At the SevenNet-0 (machine-learned potential) level, a (11-20) slab of rhombohedral Au3Cu [R-3m] (7.1 Å thick) shows a surface energy of 1.00 J m⁻².
According to vdW-DF-cx, tetragonal Ag5Cu2 [I4/mmm] has a mean density of states in a window of roughly ±0.4 eV centred on E_F of 0.274 states/eV per atom.